Compound & System & Functional & Remark & Result \\
\hline
reaction H2O2* → 2 OH* on Ir(111) precovered with 1.9 hfac per nm² & 1.61 nm² cell, hfac: hexafluoroacetylacetonate & harmonic transition-state theory on r2SCAN+rVV10//rev-vdW-DF2 & the same calculation in rev-vdW-DF2 missed its lab check on clean surfaces' barriers; an adsorbed state may be short-lived; the saddle has no imaginary mode on a rigid slab; the saddle is mainly another motion than the bond's breaking & lg(k$_{fwd}$/s⁻¹) at 200 °C 12.5; lg(k$_{fwd}$/s⁻¹) at 300 °C 12.5; lg(k$_{fwd}$/s⁻¹) at 400 °C 12.4 \\
reaction O2* → 2 O* on Si/Ti-terminated C54-TiSi2(131) (axes a < b < c) & - & harmonic transition-state theory on rev-vdW-DF2 & this method missed its lab check on barriers; it probably has a faster way to split; no saddle, as the path falls straight to the products & lg(k$_{fwd}$/s⁻¹) at 200 °C 13.0; lg(k$_{fwd}$/s⁻¹) at 300 °C 13.1; lg(k$_{fwd}$/s⁻¹) at 400 °C 13.1; log10 of the reverse rate constant in s⁻¹ at 300 °C, per site at unit coverages -34.4; log10 of the reaction probability per gas-surface collision at 300 °C 0.0 \\
HCOOH* → HCOO* + H* on acac-precovered Ru(10$\bar{1}$5) (1.8 acac/nm²) & 1.69 nm² cell, acac: acetylacetonate & harmonic transition-state theory on r2SCAN+rVV10//rev-vdW-DF2 & the same calculation in rev-vdW-DF2 missed its lab check on clean surfaces' barriers; the barrier may be far too high, as the path may not begin at the reactant's lowest pose & lg(k$_{fwd}$/s⁻¹) at 200 °C 10.2; lg(k$_{fwd}$/s⁻¹) at 300 °C 10.9; lg(k$_{fwd}$/s⁻¹) at 400 °C 11.4; log10 of the reverse rate constant in s⁻¹ at 300 °C, per site at unit coverages -1.0 \\
CHCHCH* → CHCHC* + H* step on a θ-CuAl$_2$(101) slab with mixed Al/Cu termination & - & harmonic transition-state theory on RPBE//rev-vdW-DF2 & the surface itself rearranges & lg(k$_{fwd}$/s⁻¹) at 200 °C -0.4; lg(k$_{fwd}$/s⁻¹) at 300 °C 2.0; lg(k$_{fwd}$/s⁻¹) at 400 °C 3.7; log10 of the reverse rate constant in s⁻¹ at 300 °C, per site at unit coverages 4.4 \\
surface reaction cyclo[C(CH$_2$CH$_3$)CH$_2$CH$_2$CHCH]* → EtCpH* + H* over the (100) facet of Rh & EtCpH: 1-ethylcyclopentadiene & harmonic transition-state theory on RPBE//rev-vdW-DF2 & - & lg(k$_{fwd}$/s⁻¹) at 200 °C 10.5; lg(k$_{fwd}$/s⁻¹) at 300 °C 10.8; lg(k$_{fwd}$/s⁻¹) at 400 °C 11.1; log10 of the reverse rate constant in s⁻¹ at 300 °C, per site at unit coverages 7.5 \\
reaction Mo(PhMe)2* → Mo(cyclo[C(CH2)CHCHCHCHCH])(PhMe)* + H* on Mo(110) precovered with 9.1 O per nm² & 1.75 nm² of surface per periodic cell & harmonic transition-state theory on optB88-vdW//rev-vdW-DF2 & the same calculation in rev-vdW-DF2 missed its lab check on clean surfaces' barriers; includes a transfer of charge that depends on the cell, and is probably overstated; the barrier may be too high, as the path starts above the reactants' lowest state; the layer rearranges into a higher form than its reference, and a lower one may exist & lg(k$_{fwd}$/s⁻¹) at 200 °C -1.6; lg(k$_{fwd}$/s⁻¹) at 300 °C 0.9; lg(k$_{fwd}$/s⁻¹) at 400 °C 2.6 \\